Simulation summary

Ni3Pt (P63/mmc), (0001) surface by r2SCAN -> vacuum work function 4.88 eV
Zr6S (F222) by r2SCAN -> density ρ 6.34 g cm⁻³, ΔE vs. competing phases 53 meV/atom, E_coh 5.79 eV per atom, total density of states (TDOS) at EF 0.98 per eV per atom